Formula, Space group, System, Functional, Remark, top zone-centre optical mode [cm^-1]
N2S3O2, C2/c, at 8 GPa, PET-OMat-S+D3(BJ) (machine-learned potential), without LO-TO splitting, 1111